TDDFT on the F centre (PBE0, in an embedded cluster) run on zincblende MgS finished: TDDFT mean energy of the F-centre absorption band = 2.96 eV, TDDFT transition energy of the lowest F-center sub-band = 2.961 eV, F-center band splitting (TDDFT) = 0.00 eV
TDDFT on the F centre (PBE0, in an embedded cluster) run on K2MgBr4 (I4/mmm) finished: TDDFT mean energy of the F-centre absorption band = 2.53 eV, TDDFT transition energy of the lowest F-center sub-band = 2.207 eV, F-center band splitting (TDDFT) = 0.48 eV
TDDFT on the F centre (PBE0, in an embedded cluster) run on Cs6SBr4 (R-3c) finished: TDDFT mean energy of the F-centre absorption band = 1.68 eV, TDDFT transition energy of the lowest F-center sub-band = 1.442 eV, F-center band splitting (TDDFT) = 0.53 eV
TDDFT on the F centre (PBE0, in an embedded cluster) run on LiKTe (P4/nmm) finished: TDDFT mean energy of the F-centre absorption band = 2.19 eV, TDDFT transition energy of the lowest F-center sub-band = 2.048 eV, F-center band splitting (TDDFT) = 0.21 eV
TDDFT on the F centre (PBE0, in an embedded cluster) run on SrMg3O4 (Pm-3m) finished: TDDFT mean energy of the F-centre absorption band = 3.90 eV, TDDFT transition energy of the lowest F-center sub-band = 3.90 eV, F-center band splitting (TDDFT) = 0.00 eV
TDDFT on the F centre (PBE0, in an embedded cluster) run on LiRbS (P4/nmm) finished: TDDFT mean energy of the F-centre absorption band = 2.62 eV, TDDFT transition energy of the lowest F-center sub-band = 2.448 eV, F-center band splitting (TDDFT) = 0.26 eV
TDDFT on the F centre (PBE0, in an embedded cluster) run on Cs3Mg2Cl7 (I4/mmm) finished: TDDFT mean energy of the F-centre absorption band = 2.63 eV, TDDFT transition energy of the lowest F-center sub-band = 2.37 eV, F-center band splitting (TDDFT) = 0.39 eV
TDDFT on the F centre (PBE0, in an embedded cluster) run on NaCsTe (P4/nmm) finished: TDDFT mean energy of the F-centre absorption band = 1.94 eV, TDDFT transition energy of the lowest F-center sub-band = 1.84 eV, F-center band splitting (TDDFT) = 0.15 eV
TDDFT on the F centre (PBE0, in an embedded cluster) run on Rb6SeI4 (R-3c) finished: TDDFT mean energy of the F-centre absorption band = 1.57 eV, TDDFT transition energy of the lowest F-center sub-band = 1.38 eV, F-center band splitting (TDDFT) = 0.39 eV
TDDFT on the F centre (PBE0, in an embedded cluster) run on MgTe (F-43m) finished: TDDFT mean energy of the F-centre absorption band = 2.12 eV, TDDFT transition energy of the lowest F-center sub-band = 2.12 eV, F-center band splitting (TDDFT) = 0.00 eV
TDDFT on the F centre (PBE0, in an embedded cluster) run on matlockite-type SrClF (P4/nmm) finished: TDDFT mean energy of the F-centre absorption band = 2.96 eV, TDDFT transition energy of the lowest F-center sub-band = 2.77 eV, F-center band splitting (TDDFT) = 0.58 eV
TDDFT on the F centre (PBE0, in an embedded cluster) run on Ca5SeS4 (I4/mmm) finished: TDDFT mean energy of the F-centre absorption band = 2.75 eV, TDDFT transition energy of the lowest F-center sub-band = 2.65 eV, F-center band splitting (TDDFT) = 0.15 eV